Calculated properties

Formula & Space group & Case & experiment & Functional & Remark & Result \\
\hline
rhombohedral Ga$_4$AsBi$_3$ & R3m & - & - & DFT (r2SCAN) & - & unit cell dimension a 4.375 Å; unit-cell parameter c 42.91 Å; ρ$_{calc}$ 6.870 g/cm^3; ⟨d$_{NN}$⟩ 2.635 Å \\
tetragonal Y$_2$Ni$_3$ZnGe$_4$ & P$\bar{4}$m2 & under an applied pressure of 12 GPa & - & DFT (r2SCAN) & - & average DOS within approximately ±0.2 eV of the Fermi level 0.308 states/eV per atom \\
cubic WAg$_{12}$ & Im$\bar{3}$ & - & - & DFT (LDA) & - & average DOS within approximately ±0.4 eV of the Fermi level 0.546 states/eV per atom \\
orthorhombic Rh$_5$Al$_3$ & Cmmm & under biaxial strain of +2% in the (010) plane & - & HSE12 & - & computed E$_{gap}$ 0.00 eV \\
8H-silicon carbide & - & under biaxial strain of -1.6% in the (11$\bar{2}$0) plane & unstrained SiC (α, P63mc): hole mass 1 m_e (weighted average) & DFT-PBEsol & - & hole effective mass (harmonic mean over directions) 0.587 m_0; strain energy E$_s$ 9.972 meV/atom; average in-plane stress (tensile positive) -9.034 GPa \\
tetragonal CuMg$_5$ & P4/mmm & - & - & DFT (r2SCAN) & - & computed E$_{gap}$ 0.00 eV \\
monoclinic HfZr$_2$S$_3$Se$_3$ & Cm & under biaxial strain of -0.8% in the (001) plane & - & r²SCAN+D3(BJ) & doubtful & average electron effective mass 0.57 m_0 \\
trigonal VSn$_2$PtSe$_8$ & P3m1 & uniaxially strained by +1.6% along [0001] & - & HSEsol & - & largest atomic spin magnetic moment 1.531 μB \\